Calculated properties

BiNb3O9 (space group No. 11) by r2SCAN => net magnetic moment 0.00 μB per atom
Cl8KNb3 (space group No. 156) by r²SCAN+rVV10 => net magnetic moment 0.00 μB per atom
Hf2NSn2 (space group No. 164) by r2SCAN => net magnetic moment 0.00 μB per atom
Ni15Au6Si (space group P3) by r2SCAN (remark: the magnetic order is undecided) => net magnetic moment 0.43 μB per atom
Mo3O12Sc2 (space group No. 230) by r2SCAN => net magnetic moment 0.00 μB per atom
CsF12K3Mg4 (space group No. 63) by r²SCAN+rVV10 => net magnetic moment 0.00 μB per atom
Nb2O8Sr3 (space group No. 166) by r²SCAN+rVV10 => net magnetic moment 0.00 μB per atom
La3N4H3 (space group P2) by r2SCAN => net magnetic moment 0.00 μB per atom
Ag8Al6CdF32Tc (space group No. 2) by r2SCAN (remark: the magnetic order is undecided) => net magnetic moment 0.06 μB per atom
Zn2SiO4 (space group I-42d) by r²SCAN+rVV10 => net magnetic moment 0.00 μB per atom
Be9C3N2 (space group No. 119) by r2SCAN => net magnetic moment 0.00 μB per atom
Cu3NiTe4 (space group No. 121) by r²SCAN+rVV10 => net magnetic moment 0.00 μB per atom
CdPd2Sc (space group No. 225) by r2SCAN => net magnetic moment 0.00 μB per atom
Ti5TaAlSnO (space group Pmn21) by r2SCAN (remark: the magnetic order is undecided) => net magnetic moment 0.07 μB per atom
LuRhO3 (space group R-3) by r2SCAN => net magnetic moment 0.00 μB per atom
CsI4Tl (space group No. 14) by r²SCAN+rVV10 => net magnetic moment 0.00 μB per atom